Computed values

Within r²SCAN molecular dynamics, one impact of a neutral 6.8 eV Xe atom on clean Pt(111) (incidence angle 45° from the surface normal, impact parameters 1.72 and 1.99 Å to two top-layer Pt atoms, slab at 0 K, depth measured from the topmost host atom, positive inward) (remark: one trajectory, not a mean) is found to have a rise in potential energy 135.2 fs into the simulation of 1.61 eV, a rise in potential energy 187.8 fs into the simulation of 1.42 eV, a rise in potential energy 237.7 fs into the simulation of 1.32 eV, a rise in potential energy 287.2 fs into the simulation of 1.08 eV, a rise in potential energy 336.8 fs into the simulation of 0.79 eV and a rise in potential energy 380.7 fs into the simulation of 0.85 eV.
the aqueous cleavage of the Si-O bond of SiH-O at a corner of the cage Si4O6, whose other corners bear H (a cluster model of hydrogen silsesquioxane) by H3PO4 (associative pathway, 3 additional explicit waters, etchant concentration 1 mol/L) was studied in LC-ωPBE-D3(BJ)/SMD//B3LYP-D4 (remark: this method missed its lab check), where its ΔG‡ at 25 °C (maximum rise in G from the reactants or any prior minimum) equals 38.5 kJ mol⁻¹ and its common logarithm of the transition-state theory (TST) rate per bond per second in 1 molar etchant at 25 °C equals 6.1.
Within r²SCAN on r²SCAN+rVV10 geometries, a C atom (bonded to 2 H and 2 C; one of 2 alike) of intact adsorbed BuOH on clean Mo(110) (areal coverage of 0.89 per square nanometer) is found to have a ground-state Bader charge of C of 0.10 e, a Bader charge of C with the core hole (hole charge included) of -1.07 e, an adsorbate Bader electron gain in the core-hole state (overstates charge transfer) of 0.37 and an initial-state C 1s CLS range over like atoms (max − min) of 0.15 eV.
A Ga atom (bonded to 5 O; 3.53 Å from the defect) at an O vacancy (charge +2; the missing O was bonded to 3 Ga; nearest metals Ga at 2.4 Å, Ga at 2.4 Å, Ga at 3.0 Å, Ga at 3.2 Å and Ga at 3.5 Å) in am-Ga₂O₃ was studied in r2SCAN meta-GGA (remark: not checked against measurements; a learned potential made the glass; includes a lasting rearrangement of the glass; without the cell's charged background, about 0.2 eV higher per unit of positive charge; with the core hole its sign may differ), where its Ga 1s binding energy shift without final-state effects, relative to the Ga average in the defect-free film equals 0.23 eV and its Ga 1s BE shift (initial state only, same atom, defective minus pristine) equals 0.08 eV.
Within HSE06 on r²SCAN geometries, a Ga atom (bonded to 4 O; 3.63 Å from the defect) at an O vacancy (charge 0; the missing O was bonded to 1 Ga and 3 Zn; nearest metals Ga at 1.5 Å, Zn at 1.5 Å, Zn at 2.6 Å, Zn at 2.7 Å and Ga at 3.6 Å) in am-InGaZnO₄ (remark: such values missed their lab check; a learned potential made the glass) is found to have a quadrupole interaction constant C_Q of the ⁷¹Ga nucleus of -24.6 MHz.
an unsupported (011) nanosheet comprising 3 cationic layers of antipolar Pbca-Hf₀.₅Zr₀.₅O₂ (indices defined for lattice constants 10.0, 5.2, 5.1 Å, hafnium and zirconium occupying alternate planes, nothing adsorbed) was studied in PBEsol on r²SCAN+rVV10 geometries (remark: not checked against measurements; the film left that phase as it relaxed, and what it became depends on the search), where its surface excess energy per unit area relative to the parent crystal, averaged over both sides equals 1.397 J/m², its relative energy with the bulk monoclinic (P21/c) phase set to zero equals 1101.6 meV per cation and its magnitude of the vacuum-level step across the film equals 0.58 eV.
orthorhombic antipolar HfO₂ (space group No. 61, Pbca) containing bismuth on 12.5% of its cation sites and charge-balancing oxygen vacancies on 3.12% of its O sites (fully relaxed, single Hf₂₈Bi₄O₆₂ SQS) was studied in r²SCAN+rVV10, where its cell volume normalized per cation site equals 34.07 Å³.
As in place of one Co atom in the top plane of the ferromagnetic Co(0001) surface was studied in RPBE on rescaled rev-vdW-DF2 geometries (remark: the same calculation in rev-vdW-DF2 missed its lab check on pure metals), where its formation energy of substitutional As on the Co site relative to AsH₃(g) − 3/2 H₂(g) and ferromagnetic Co(s) equals -1.67 eV and its energy of segregation from the corresponding site 4.0 Å deep to this site (negative if favorable) equals -1.39 eV.
Within r²SCAN+rVV10, a ferroelectric Pca2_1 Hf₀.₅Zr₀.₅O₂(111) film sandwiched between Ru(0001) electrodes under short-circuit conditions (6 cation planes thick, ordered alloy, hcp Ru strained to fit the film, abrupt single-domain model, polarization counted from cubic fluorite, with 1/2 O removed and 1/2 F added for each outermost cation at its top interface, polarized away from the top interface, planes counted from the interface that the polarization points away from) (remark: not checked against measurements) is found to have a Fermi-level density of states of cation layer 1 of 0.11 per eV per cation, a Fermi-level density of states of cation layer 2 of 0.0055 per eV per cation, a Fermi-level density of states of cation layer 3 of 0.00031 per eV per cation, a Fermi-level density of states of cation layer 4 of 0.00038 per eV per cation, a Fermi-level density of states of cation layer 5 of 0.0072 per eV per cation and a Fermi-level density of states of cation layer 6 of 0.14 per eV per cation.
Within HSE06 on r²SCAN+rVV10 geometries, yttrium-doped, cation-deficient Zn₀.₆₇Mg₀.₃₃O, hexagonal BN-like polymorph with planarity enforced, 8.33% dopant and 4.17% compensating vacancies on cation sites (fully relaxed, single Zn₂₆Mg₁₆Y₄O₄₈ SQS) (remark: this method missed its lab check) is found to have a theoretical energy gap (counting any defect levels) of 3.1 eV.
A surface Ti atom (bonded to 5 O, and to O of the adsorbate; 0.7 Å below the adsorbate-free surface's top heavy atom) beside intact adsorbed HCOOH on bare (101) surface of anatase TiO₂ (areal coverage of 0.86 per square nanometer) was studied in HSE06 ΔSCF on r²SCAN+rVV10 geometries (remark: less sure for a transition metal in a compound), where its ΔEB(Ti 2p3/2) relative to the substrate line equals 0.13 eV.
an isolated neutral C–Ni atom pair (vs. Ecm, classical scattering on the repulsive part of V(r), lowest state found) was studied in scalar-relativistic LDA (remark: not checked against measurements), where its σm at 100 eV equals 1.75 Å², its σm at 300 eV equals 1.05 Å², its σm at 1000 eV equals 0.504 Å² and its σm at 3000 eV equals 0.208 Å².
Within r2SCAN meta-GGA, Ru diffusing by the vacancy mechanism in titanium diboride (P6/mmm) (substitutional on the Ti site, paired with V_Ti) is found to have a Bader charge on Ru in the most stable configuration of 0.31 e, a Ru magnetic moment in the lowest-energy configuration of 0.0 Bohr magnetons, a ground-state relaxation volume of -2.8 Å³, a minimum Ru-B distance in the ground state of 2.35 Å and a minimum Ru-Ti distance in the ground state of 3.01 Å.
Within LDA on r²SCAN+rVV10 geometries, a shorted capacitor of polar (Pca21) ZrO2 (001) between Si-ended CoSi2(001) electrodes (8 cation planes thick, fluorite-type CoSi2 strained to fit the film, abrupt single-domain model, polarization counted from cubic fluorite) (remark: not checked against measurements) is found to have an electric field in the film perpendicular to the interfaces (positive in the polarisation direction) of 0.0 MV/cm.
The etch step *Zr + *OH + HCl(g) + H2O(g) → *Zr-Cl + H2O(g) + H2O(g) (HCl turning OH into H2O, with H2O as the proton's relay) on hydroxylated monoclinic ZrO2(-111), with 4.5 bridging OH per nm² (1.33 nm² cell) was studied in RPBE//r²SCAN+rVV10 (remark: not checked against measurements), where its ΔE_rxn (separated reactants → separated products) equals -0.44 eV, its most favorable ΔEr among the sites examined, with reactants and products both at infinite separation equals -0.54 eV and its reaction energy to the adsorbed products, referenced to the separated reactants, excluding desorption equals -1.52 eV.
Within HSE06 on r²SCAN geometries, an O atom (of a hydroxyl; neighbours In at 2.14 Å (which has 6 O), In at 2.25 Å (6 O), In at 2.27 Å (6 O); H at 0.995 Å; 0.99 Å from the defect) at an O vacancy holding two H (charge +2; as one H on metal and a hydroxyl; the missing O was bonded to 1 In and 2 Ga; nearest metals In at 1.8 Å, Ga at 1.8 Å, Ga at 2.7 Å, Ga at 2.9 Å and Ga at 3.5 Å) in amorphous indium-gallium oxide (3:1 In:Ga) (remark: such values missed their lab check; a learned potential made the glass) is found to have a C_Q(¹⁷O) of -4.53 MHz and an asymmetry parameter η of the electric field gradient tensor of 0.48.
Within r2SCAN meta-GGA, K on Si's site in 4H-SiC (P63mc) (on the 2a site with 4 C neighbours at a mean 1.88 Å) (remark: the spin is unsure) is found to have a K site-projected magnetic moment inside the PAW augmentation sphere, defect charge -2 of 0.09 Bohr magnetons.
Within scalar-relativistic MP2, an isolated neutral Sc–Zn atom pair (state: lowest found, energy reference: free atoms) (remark: not checked against measurements) is found to have a potential energy of interaction with the atoms 0.2 Å apart of 11555.8 eV, a potential energy of interaction with the atoms 0.25 Å apart of 7033.6 eV, a potential energy of interaction with the atoms 0.3 Å apart of 4530.7 eV, a potential energy of interaction with the atoms 0.35 Å apart of 3082.8 eV, a potential energy of interaction with the atoms 0.4 Å apart of 2197.4 eV and a potential energy of interaction with the atoms 0.45 Å apart of 1600.5 eV.
the gas-phase dissociative electron attachment e⁻ + SiI(NMe2)3 → SiI(NMe2)2 + NMe2⁻ was studied in PBE0-D3(BJ)//ωB97X-D3(BJ) (remark: not checked against measurements), where its thermodynamic energy threshold E_thr at 0 K equals 3.47 eV.
Within ωB97M-V//ωB97X-D3(BJ), gaseous CuH2 (name: copper dihydride) (remark: not checked against measurements; the double hybrid and the other functionals disagree) is found to have a first adiabatic ionization energy (cation relaxes to a rearranged structure) of 6.65 eV, an EA_v of 1.63 eV and an AEA of 2.49 eV.
Within DFT (PBEsol), the band of the scissor of OH2 bonded to Ga (the higher in wavenumber of 2 such; one mode per cell) on GaN(0001) with OH and H₂O coadsorbed in a 3:1 ratio and occupying all top-layer Ga sites (1.0 nm² surface cell) (remark: not checked against measurements; the slab has an unscreened polarization field; rough, from few k-points) is found to have an in-plane IR intensity per cell (x + y) of 29 km/mol.
Within rev-vdW-DF2, the band of the antisymmetric Si-H stretch of SiH2 bonded to two Si (one mode per cell) at the reacting site after the step Si2H6(g) → Si2H5* + H* (at the two atoms of one dimer (bare Si and bare Si)) on otherwise H-covered Si(001)-2×1 (2.4 nm² cell) (remark: the product may have lower forms) is found to have an average length of the stretching bonds of 1.500 Å.
gaseous AlH(NMe2) (name: (dimethylamido)hydridoaluminium) was studied in binary-encounter-Bethe (BEB) theory on Hartree-Fock orbitals with an ωB97M-V threshold (remark: not checked against measurements), where its Maxwellian-averaged ionization rate coefficient at an electron temperature of 2 eV equals 7.7e-16 m³/s, its Maxwellian-averaged ionization rate coefficient at an electron temperature of 3 eV equals 4.2e-15 m³/s, its Maxwellian-averaged ionization rate coefficient at an electron temperature of 5 eV equals 2.1e-14 m³/s and its Maxwellian-averaged ionization rate coefficient at an electron temperature of 10 eV equals 9.1e-14 m³/s.
A C atom (bonded to 3 H and C) of intact adsorbed SiMe3(OEt) on dried amorphous SiO2, with strained, exposed Si and 1.4 free OH per nm² (coverage 0.69 per nm²) was studied in PBEsol ΔSCF on r²SCAN+rVV10 geometries (remark: not checked against measurements; one small patch, and a learned potential made the glass; the surface is metastable, as it has a lower form), where its core-level C 1s binding-energy shift (relative to C bonded to 3 H and C in gaseous SiMe3(OEt)) equals 0.45 eV.